Simulation summary

| Compound | Symmetry | Case | Method | Remark | Result |
|---|---|---|---|---|---|
| monoclinic CuAg2C3N3S3 | Cm | biaxially strained by +3.6% in the (001) plane, cell otherwise fixed | DFT-PBEsol | - | lowest optical phonon at the zone centre (negative if imaginary) 38.62 cm⁻¹; mean electronic relative permittivity 3.970; long-wavelength refractive index (mean over directions) 1.992 |
| monoclinic Sn3Si4Ge2C3 | Cm | - | DFT-PBEsol | - | shear modulus (Hill average) 63.52 GPa; Young's modulus (Hill average) 157.1 GPa; highest zone-centre vibration of the computed cell 704.3 cm⁻¹; energy of mixing from SnGe2C and SnSi2C in the R3m structure 37.12 meV/atom; Poisson's ratio (Hill average) 0.236; Vickers hardness (empirical estimate) 9.591 GPa |
| tetragonal RbLiMgSe2 | I-4m2 | - | DFT-PBEsol | - | lowest optical phonon at the zone centre (negative if imaginary) 54.10 cm⁻¹; mean electronic relative permittivity 4.342; mean lattice thermal conductivity at 300 K 1.447 W/(m K); lattice thermal conductivity across the c axis at 300 K 1.797 W/(m K); lattice thermal conductivity along the c axis at 300 K 0.749 W/(m K); mean lattice thermal conductivity at 300 K with a single isotope of each element 1.489 W/(m K) |
| CsCl-type RhIn | - | +0.8% biaxial strain parallel to (110) | DFT-HSE06 | without LO-TO splitting | highest zone-center phonon 179 cm-1 |
| monoclinic RbK2NaI4 | P2/m | - | rev-vdW-DF2 | - | calculated band gap 3.45 eV |
| tetragonal RbNa2NbO4 | I-42m | - | DFT-r2SCAN | - | formation energy -2.39 eV/atom |
| hexagonal BaAlInO4 | P6_3 | - | r2SCAN+D3(BJ) | - | electron effective mass 0.43 m_e |
| tetragonal TiAu2 | I4/mmm | +2.4% biaxial strain parallel to (100) | AM05 | - | magnetic moment 0.11 μB/atom |
| orthorhombic TaNb3AsBi3 | Pmm2 | - | DFT-PBEsol | - | density of states within about 0.2 eV of the Fermi level 0.279 states/eV per atom |
| orthorhombic RbCa2Cl5 | Immm | - | DFT-HSE06 | - | calculated band gap 6.15 eV |
| LaCu2Si | R-3m | on the lattice of LaNi2Si | DFT-r2SCAN | - | density of states within about 0.2 eV of the Fermi level 0.558 states/eV per atom; mean Fermi velocity 4.920 10⁵ m/s |
| rhombohedral In2Al2PSb3 | R3m | - | PET-OMat-S (machine-learned potential) | - | shear modulus (Hill average) 22.20 GPa; Young's modulus (Hill average) 57.25 GPa; elastic constant C11 75.55 GPa; elastic constant C12 30.21 GPa; elastic constant C13 26.62 GPa; elastic constant C33 91.33 GPa |